Computed values

Calculations on a neutral rhodium vacancy (VRh) in RhPt2Zn4 [#139] (28-atom supercell, referenced to the pure elements) with PBEsol yield a ΔEf of 2.00 eV.

With HSE06, we obtain for a film, in (101) orientation, of Hf2Ni2Ga (film thickness ~12 Å, plane indexed on the ordered lattice) a DOS within ~0.2 eV of EF of 0.486 states/eV per atom.

With vdW-DF3-opt1, we obtain for a neutral gallium-on-yttrium antisite defect (GaY) in Y3RhGa3Si2 [#157] (periodic cell with 27 atoms) a DOS within ~0.4 eV of EF of 0.353 states/eV per atom.

With PET-OMat-S (machine-learned potential), we obtain for Sc3RuRh2Ga3 [#189] a frequency of the lowest Γ-point optical mode (negative values denote imaginary frequencies) of 89.79 cm⁻¹.

With LDA, we obtain for the (100) surface plane of Ta4Mo3 [#12] (d_slab = 10.1 Å) (remark: doubtful: it includes the strain energy of another functional's geometry) a surface formation energy of 3.41 J/m².

Calculations on Ti4TaN4 [#87] with r2SCAN+D3(BJ)-ATM+SOC yield a calculated band gap Eg of 0.00 eV.

With r2SCAN, we obtain for a calcium substitutional on titanium (CaTi) in rutile (TiO2) (1 out of 16) a cell parameter a of 4.630 Å, a length of lattice vector c of 2.990 Å, an avg. dopant–NN distance (6 neighbors) of 2.218 Å and a ΔV_atom/V_atom of 2.699 %.

With mBEEF, we obtain for ordered Mg0.5Zn0.5SiSbAs [#5] an E_f of -0.15 eV/atom.

With WC, we obtain for the (110) surface plane of Zr2RuPd [#123] (d_slab = 6.8 Å) a DOS within ~0.2 eV of EF of 0.725 states/eV per atom.

With HISS, we obtain for Ag8CuIn3 [#156] a DOS within ~0.4 eV of EF of 0.233 states/eV per atom.

Calculations on MgHg2S3 [#36] with r2SCAN yield a cell parameter a of 12.36 Å, a lattice constant b of 7.144 Å and a length of lattice vector c of 6.748 Å.

With MEAM (force field), we obtain for the (010) surface plane of MnFe7 [#65] (d_slab = 7.9 Å) a surface formation energy of 2.25 J/m².

With r2SCAN, we obtain for Y2NiCuC [#123] a DOS within ~0.4 eV of EF of 0.596 states/eV per atom.

With r2SCAN+rVV10, we obtain for the (001) surface of Pd2Al [Pnma] (11.7 Å film) a DOS within ~0.2 eV of EF of 0.393 states/eV per atom.

Calculations on a chlorine substitutional on oxygen (ClO) (next to 1 Ca and 2 Sn) in K2CaSnO4 [#10] (1 out of 16) with r2SCAN yield a cell parameter a of 5.915 Å, a lattice constant b of 3.434 Å, a length of lattice vector c of 6.554 Å and a ΔV_atom/V_atom of 6.378 %.

Calculations on V substituting for Ti in 1T-TiS2 [P-3m1] (1 in 9) with rVV10 yield a substitution energy of 1.63 eV.

With PBEsol, we obtain for a zinc substitutional on gallium (ZnGa) in BaMg2Ag2Ga2 [#166] (1 out of 8) a substitution energy of 0.40 eV.

With LDA, we obtain for a neutral copper interstitial defect (Cu_i) in In3Al4AsSb6 [#160] (42-atom supercell, referenced to the pure elements) (remark: doubtful: it includes the strain energy of another functional's geometry) a ΔEf of 1.36 eV.

With r2SCAN, we obtain for the (11-20) surface plane of C40 TiSi2 [#180] (d_slab = 8.6 Å) a surface formation energy of 1.87 J/m².

Calculations on a neutral arsenic vacancy (VAs) (site 4 of 5) in GaAl5As5Sb [#6] (48-atom supercell, referenced to the pure elements) with BEEF-vdW yield a ΔEf of 4.09 eV.

With PBEsol, we obtain for the neutral platinum self-interstitial (Pt_i) in ScPtZn [#63] (periodic cell with 36 atoms) a DOS within ~0.4 eV of EF of 0.474 states/eV per atom.

Calculations on a calcium substitutional on silver (CaAg) in AgAlS2 [#156] (25% Ca doping) with MN15-L yield an optical reflectivity at a wavelength of 589 nm of 13.66 %, a refractive index at 589 nm of 2.165, an absorption index k at 589 nm of 0.114, a refractive index at 193 nm of 2.740 and an absorption index k at 193 nm of 1.268.

Calculations on ordered Cd0.75Hg0.25S0.5Se0.5 [#160] with r2SCAN+D4 (remark: doubtful: it includes the strain energy of another functional's geometry) yield an E_f of -0.65 eV/atom.

With PBEsol, we obtain for an arsenic substitutional on tin (AsSn) (site 4 of 6) in AuCuInSn3 [#156] (1 out of 18) a substitution energy of 0.20 eV.

With r2SCAN, we obtain for a cadmium substitutional on germanium (CdGe) in Zr3GeO8 [#121] (1 out of 4) a calculated maximum gap around the Fermi energy of 4.165 eV and a calculated energy gap between occupied and unoccupied states of 0.000 eV.

With PBEsol+DMFT, we obtain for the (001) surface plane of Sc2FeC2 [#12] (d_slab = 10.8 Å) a calculated band gap Eg of 0.00 eV.

Calculations on Cs2SnCl3Br [#107] with MACE-MPA-0 (machine-learned potential) yield an E_f of -1.68 eV/atom.

With HISS, we obtain for FeCoNi3 [Cmcm] a DOS within ~0.2 eV of EF of 0.316 states/eV per atom, a spin polarisation near the Fermi level of -34.93 % and a largest local magnetic moment (spin contribution) of 3.424 μB.

With LDA, we obtain for a tin substitutional on antimony (SnSb) (site 2 of 5) in ordered In0.5Ga0.5As0.375Sb0.625 [#25] (1 out of 10) (remark: doubtful) a net spin magnetic moment per cell of 0.000 μB and a largest local magnetic moment (spin contribution) of 0.000 μB.

With PBEsol, we obtain for Fe3InPb2 [#65] a net magnetic moment μ of 1.00 Bohr magnetons per atom.

With PBEsol, we obtain for In substituting for Pd (next to 6 Ag, 4 Pd and 2 Sn) in Pd3Ag2Sn [P2/m] (1 in 12) a DOS within ~0.4 eV of EF of 0.359 states/eV per atom.

With PBEsol, we obtain for Ti3RhIr8 [#10] a θD from elastic constants of 438.1 K.